| crystal | symmetry | theory | V/N [A^3/atom] |
|---|---|---|---|
| AuSn3 | Pm-3m | PET-OMAD-S (machine-learned potential) | 23.7 |